- monoclinic In₅RbS₈ in #12, substitutional P on the S site (P_S) (site 4 of 4), 1 in every 16 substituted: PBEsol calculated largest gap near E_F 0.531 eV, calculated energy gap between occupied and unoccupied states 0.035 eV
- orthorhombic Ir₂NpSi₂ in #67, neutral Si vacancy (V_Si) (4-fold site), 30-atom simulation cell: MS-B86bl (remark: not the ground state) electronic density of states near the Fermi level (within about 0.4 eV) 0.735 states/eV per atom, spin polarization P close to the Fermi level 32.13 %, total spin moment m_s of the cell 19.57 μ_B, largest single-site spin moment (m_max) 3.224 μ_B
- KCdAs in P4/nmm, (100) surface, 11.3 Å film: r²SCAN ionization potential (IP) 3.5 eV
- CoTi₂, slab cut parallel to the (001) plane, approximately 10 Å thick, {100} in cubic notation, with vanadium replacing the outermost titanium: WC electronic density of states near the Fermi level (within about 0.2 eV) 1.815 states/eV per atom, largest single-site spin moment (m_max) 0.000 μ_B
- Hf3Si2, (101) film, about 8 Å thick, with Ta for the outermost Hf: PBEsol calculated band gap E_g 0.0 eV
- orthorhombic Ni₂Pr₂O₃N in #69: PBEsol magnetization M 0.4 Bohr magnetons per atom
- Ti3Ag in P4/nmm, (100) surface, 7.2 Å film: r²SCAN (remark: doubtful: the cells may differ in a second way, such as a distortion that only some of them made, so their differences needn't come from the stated change) electronic density of states near the Fermi level (within about 0.2 eV) 0.969 states/eV per atom
- tetragonal Cu₃Ag₂ in #139, (101) face, 8.2 Å thick layer: HSE06 electronic density of states near the Fermi level (within about 0.2 eV) 0.274 states/eV per atom
- cubic Ag₂Pd₃S in #213, (001) face, 5.4 Å thick layer: r²SCAN surface formation energy 1.1 J/m^2
- tetragonal Sn₂Rh in #140, substitutional Ge on the Sn site (Ge_Sn), 1 in every 16 substituted: N12 electronic density of states near the Fermi level (within about 0.4 eV) 0.407 states/eV per atom
- Pt4AgZn5 in P4/mmm, (110) surface, 8.0 Å film: r2SCAN+SOC (remark: doubtful: it includes the strain energy of another functional's geometry) surface formation energy 1.6 J/m^2
- B2 GaRh in #221, (110) face, 10.6 Å thick layer: r²SCAN E_vac − E_F 4.9 eV
- rhombohedral CrInO₂ in #166, (112̄0) face, 9.0 Å thick layer: HSE06 calculated band gap E_g 0.3 eV
- B2 AlFe, substitutional Hg on the Al site (Hg_Al), with 6.25% mercury: PBEsol electronic density of states near the Fermi level (within about 0.4 eV) 1.149 states/eV per atom, spin polarization P close to the Fermi level -56.93 %, total spin moment m_s of the cell 11.28 μ_B, largest single-site spin moment (m_max) 0.876 μ_B
- tetragonal Pt₂Fe in #139, (001) face, 17.0 Å thick layer: PBEsol (remark: doubtful) magneto-crystalline anisotropy energy per atom (positive values indicate an easy axis) 1.835 meV/atom
- monoclinic NiHf₂Ge₂ in #12, (010) face, 7.8 Å thick layer: r²SCAN E_vac − E_F 4.4 eV